First-principles data

Bi₅SiS₄ (I4/m) by hybrid DFT (HSE06) => volume 26.2 A^3/atom
rutile NiF2 (P42/mnm) by hybrid DFT (HSE06) => calculated lowest direct bandgap 5.987 eV, highest spin moment of any atom 1.780 Bohr magnetons [measured: band gap 9.0 eV, ordered moment 2 μB (rutile, for Ni)]
Cu₂InBi (Pmm2) by DFT-PBEsol => density of states N(E) averaged over approximately EF ± 0.2 eV 0.349 states/eV per atom, average Fermi velocity 9.435 10⁵ m/s
Ir₅Co (Cmmm) by SevenNet-0 (machine-learned potential) => volume 14.0 A^3/atom
SrP₆ (Fddd) by DFT-PBEsol (remark: without LO-TO splitting) => highest Γ-point phonon frequency 435 cm⁻¹
auric chloride (AuCl₃) (P2₁/c) by DFT (LDA) => calculated band gap 0.95 eV
PtPd₂Au (P4/mmm) by DFT (r2SCAN) => density of states N(E) averaged over approximately EF ± 0.2 eV 1.425 states/eV per atom, average Fermi velocity 2.735 10⁵ m/s
WCu₅ (Amm2) by DFT (r2SCAN) => density of states N(E) averaged over approximately EF ± 0.2 eV 0.482 states/eV per atom